{"formula": "Ge1 Pt2 Si1", "sg": "No. 8", "xc": "DFT (PBEsol)", "formation energy [eV atom⁻¹]": -0.5}
{"formula": "tin silicide Sn₃Si₅", "sg": "No. 215", "xc": "r2SCAN meta-GGA", "me* [m₀]": 0.18}